According to r2SCAN+rVV10, orthorhombic Ba2Si2P (space group Fmmm) has a formation energy of -0.7 eV/atom.
According to r2SCAN meta-GGA, LiCo2Ni2 (space group P-3m1) has a formation energy of 0.1 eV/atom.
According to r2SCAN meta-GGA, L12 Pd3Au (space group Pm-3m) has a formation energy of -0.1 eV/atom.
According to r2SCAN meta-GGA, monoclinic WSiO5 (space group C2/c) has a formation energy of -2.6 eV/atom.